{"compound": "monoclinic Ba2SiO2S2", "space_group": "P2_1/m", "method": "MS-PBEl", "average electron effective mass [mₑ]": 0.82}
{"compound": "hexagonal close-packed Ti", "system": "palladium at a substitutional site (Pd_Ti), 1 in 36", "method": "DFT-r2SCAN", "lattice parameter along the a axis [Å]": 2.925, "c-axis lattice parameter [Å]": 4.643, "mean dopant–neighbour distance over the 12 closest atoms [Å]": 2.889, "lattice volume change on a per-atom basis [%]": -0.651}
{"compound": "tetragonal Ta4CoP", "space_group": "P4/mcc", "system": "(101) surface, 5.7 Å film", "method": "HSEsol", "calculated band gap [eV]": 0.0}
{"compound": "Ca2LaAu2", "space_group": "P4/mbm", "system": "(100) surface, 11.8 Å film", "method": "DFT-HSE06", "remark": "doubtful", "DOS within ~0.2 eV of EF [states/eV per atom]": 0.581}
{"compound": "tetragonal Ti2NiAu", "space_group": "P4mm", "system": "(110) surface, 8.9 Å film", "method": "DFT-HSE06", "electron work function [eV]": 4.4}
{"compound": "orthorhombic GaAl3Sb2As2", "space_group": "Amm2", "method": "DFT-r2SCAN", "remark": "doubtful", "average electron effective mass [mₑ]": 0.17}
{"compound": "cubic Zn7Al", "space_group": "Fm-3m", "system": "neutral antisite aluminum on the zinc sublattice (Al_Zn) (next to 2 Al and 10 Zn), 32-atom cell", "method": "DFT-r2SCAN", "DOS within ~0.4 eV of EF [states/eV per atom]": 0.301}
{"compound": "tetragonal VGe2", "space_group": "I4/mmm", "system": "(100) surface, 9.7 Å film", "method": "PET-OMat-S (machine-learned potential)", "surface formation energy [J/m²]": 1.5}
{"compound": "Mo3MnAl2C2", "space_group": "Cm", "method": "BEEF-vdW", "DOS within ~0.4 eV of EF [states/eV per atom]": 0.506, "DOS spin polarization near EF [%]": -17.82, "maximum atom-resolved spin moment [Bohr magnetons]": 2.077}
{"compound": "rhombohedral GeBi2Se4", "space_group": "R-3m", "method": "RS-DDH", "calculated largest eigenvalue gap in the neighborhood of the Fermi level [eV]": 0.681, "calculated HOMO-LUMO gap [eV]": 0.681}
{"compound": "tetragonal Ca3HfPd4", "space_group": "P4/mmm", "system": "substitutional zirconium on the hafnium site (Zr_Hf), 1 in 4", "method": "DFT-r2SCAN", "substitution energy [eV]": 0.0}
{"compound": "tetragonal Pd4Si", "space_group": "P4/nbm", "method": "optB86b-vdW", "DOS within ~0.2 eV of EF [states/eV per atom]": 0.450}
{"compound": "tetragonal MgV2O4", "space_group": "I4_1/amd", "system": "substitutional nickel on the vanadium site (Ni_V), 1 in 8", "method": "DFT-PBEsol", "DOS within ~0.4 eV of EF [states/eV per atom]": 0.594, "DOS spin polarization near EF [%]": -5.79, "total magnetization of the cell [Bohr magnetons]": 0.325, "maximum atom-resolved spin moment [Bohr magnetons]": 1.413}
{"compound": "cubic HgF2", "method": "PBEsol+D3(BJ)", "calculated largest eigenvalue gap in the neighborhood of the Fermi level [eV]": 0.765, "calculated HOMO-LUMO gap [eV]": 0.765}
{"compound": "tetragonal Co4Pt3", "space_group": "I4/mmm", "system": "(101) surface, 7.9 Å film", "method": "r2SCAN+rVV10", "remark": "doubtful: it includes the strain energy of another functional's geometry", "surface formation energy [J/m²]": 2.6}
{"compound": "tetragonal MoNi9Ga2", "space_group": "P4/mmm", "system": "neutral vacancy on the nickel sublattice (V_Ni) (site 1 of 4), 48-atom cell", "method": "DFT-r2SCAN", "DOS within ~0.4 eV of EF [states/eV per atom]": 0.703}